First-principles data

| crystal | system | functional | remark | result |
|---|---|---|---|---|
| adsorbed atomic aluminum on Al-terminated NiAl(100) | 1.0 nm² cell | optB88-vdW//rev-vdW-DF2 | not checked against measurements | adlayer formation energy per adsorbate at 1.0/nm², with bulk Al as the reference state -0.61 eV; adlayer formation energy per adsorbate at 4.0/nm², with bulk Al as the reference state -0.44 eV; adlayer formation energy per adsorbate at 6.0/nm², with bulk Al as the reference state -0.33 eV; adlayer formation energy per adsorbate at 8.0/nm², with bulk Al as the reference state -0.26 eV; adlayer formation energy per adsorbate at 12.1/nm², with bulk Al as the reference state -0.18 eV; adlayer formation energy per adsorbate at 14.1/nm², with bulk Al as the reference state -0.15 eV |
| an adlayer of BH on Rh(111) | 1.01 nm² cell | rev-vdW-DF2 | - | average formation energy per adsorbate with respect to BH$_{3}$ and H$_{2}$ gases, 1.0 adsorbates/nm² -1.96 eV; average formation energy per adsorbate with respect to BH$_{3}$ and H$_{2}$ gases, 4.0 adsorbates/nm² -1.98 eV; average formation energy per adsorbate with respect to BH$_{3}$ and H$_{2}$ gases, 6.0 adsorbates/nm² -1.98 eV; average formation energy per adsorbate with respect to BH$_{3}$ and H$_{2}$ gases, 7.9 adsorbates/nm² -1.97 eV; average formation energy per adsorbate with respect to BH$_{3}$ and H$_{2}$ gases, 9.9 adsorbates/nm² -1.98 eV; average formation energy per adsorbate with respect to BH$_{3}$ and H$_{2}$ gases, 11.9 adsorbates/nm² -1.97 eV |
| layer of CH$_{3}$O adsorbed on the silicon-terminated (210) face of HfSi (indexed with b < c < a) | 1.07 nm² cell | rev-vdW-DF2 | not checked against measurements; the surface itself rearranges; lies above a mixture of thinner and denser layers in rev-vdW-DF2; may be far too high, as forms that rebuild the surface were set aside | adlayer formation energy per adsorbate at 13.1 nm⁻², from CH$_{4}$(g), H$_{2}$O(g) and H$_{2}$(g) 0.78 eV |
| CH$_{3}$O overlayer on tetragonal MoSi$_{2}$(112) with Si termination | 1.24 nm² cell | r²SCAN+rVV10//rev-vdW-DF2 | not checked against measurements | adlayer formation energy per adsorbate at 0.8 nm⁻², from CH$_{4}$(g), H$_{2}$O(g) and H$_{2}$(g) -0.34 eV; adlayer formation energy per adsorbate at 2.4 nm⁻², from CH$_{4}$(g), H$_{2}$O(g) and H$_{2}$(g) -0.28 eV; adlayer formation energy per adsorbate at 4.8 nm⁻², from CH$_{4}$(g), H$_{2}$O(g) and H$_{2}$(g) -0.23 eV |
| an adlayer of acac on Ru(10-11) | 0.93 nm² cell, acac: acetylacetonate | RPBE//rev-vdW-DF2 | not checked against measurements; at best metastable in rev-vdW-DF2; a forced packing, past saturation | adlayer formation energy per adsorbate at 5.4 nm⁻², from CH$_{4}$(g), H$_{2}$O(g) and H$_{2}$(g) 8.05 eV |
| N(CH$_{3}$)$_{2}$ overlayer on RhAl(110) with both Al and Rh exposed | 1.01 nm² cell | rev-vdW-DF2 | not checked against measurements; at best metastable in rev-vdW-DF2; a forced packing, past saturation; may be far too high, as forms that rebuild the surface were set aside | adlayer formation energy per adsorbate at 7.9 nm⁻², from CH$_{4}$(g), NH$_{3}$(g) and H$_{2}$(g) 3.15 eV |
| adlayer of SiH on the Si-terminated (110) surface of Mo$_{3}$Si | 1.35 nm² cell | rev-vdW-DF2 | not checked against measurements | average formation energy per adsorbate with respect to SiH$_{4}$ and H$_{2}$ gases, 14.0 adsorbates/nm² -0.24 eV |
| adsorbed layer of I atoms on Al-terminated Al$_{3}$Ta(110) | 1.4 nm² cell | r²SCAN+rVV10//rev-vdW-DF2 | not checked against measurements; at best metastable in rev-vdW-DF2 | average formation energy per adsorbate at a coverage of 7.2 nm⁻², relative to gas-phase I2 -1.40 eV |